monoclinic AlInO₃ in C2/m, no. 12
functional: LDA
calculated bandgap: 2.54 eV